[HSE] AlS [P63/mmc, #194]: calculated min. direct gap = 3.15 eV
[HSE06+D3] K4ZnP2 [R-3m, #166]: calculated min. direct gap = 1.88 eV, theoretical density = 2.10 g/cm^3, energy relative to the most stable decomposition products = 5 meV/atom